Computed values

| Formula | System | Theory | Remark | Reaction energy of filling the O vacancy (negative if favourable) (from ½N2, charge 0 when empty and -1 when filled, Fermi level at the conduction band minimum) [eV] | Reaction energy of filling the O vacancy (negative if favourable) (from ½N2, charge +2 when empty and -1 when filled, Fermi level at the conduction band minimum) [eV] |
|---|---|---|---|---|---|
| N on O's site in amorphous InGaZnO4 of low density (4.75 g/cm³) | at an O site originally bonded to Zn at 2.06 Å, In at 2.07 Å, In at 2.09 Å | HSE06 (relaxed in HSE06) | a learned potential made the glass; not checked against measurements, and a related check on crystals missed; one site in one model | 1.24 | -0.06 |